Simulation summary

Q: What does HSE06 on r²SCAN geometries give for an O atom (neighbours Ga at 1.94 Å (which has 3 O), In at 2.11 Å (5 O), In at 2.20 Å (5 O), In at 2.28 Å (6 O); 3.57 Å from the defect) at an O vacancy holding one H (charge 0; as H on metal; the missing O was bonded to 2 In and 1 Ga; nearest metals Ga at 1.9 Å, In at 2.3 Å, Zn at 2.7 Å, In at 2.7 Å and In at 3.6 Å) in amorphous InGaZnO4 generated with a cooling rate of 270 K/ps (remark: a learned potential made the glass; it may ionize in a larger cell; this form is never the stable one in HSE06)?
A: The integrated s spin density within the atom's PAW sphere is 0.009 electrons and the p-orbital spin population in the atom's PAW sphere is 0.041 electrons.

Q: What does r²SCAN + SOC give for Ga1 Pt1 Zr1 in P-62m, no. 189 (remark: not checked against measurements; the lattice has imaginary phonons at 295 K in one or more functionals)?
A: The G/A (ballistic) across (0001) is 0.528 ×10¹⁵ S/m², the G/A (ballistic) across (10-10) is 0.0559 ×10¹⁵ S/m², the G/A (ballistic) across (11-20) is 0.0558 ×10¹⁵ S/m², the G/A (ballistic) across (10-11) is 0.456 ×10¹⁵ S/m² and the orientation-averaged ballistic conductance per unit area is 0.269 ×10¹⁵ S/m².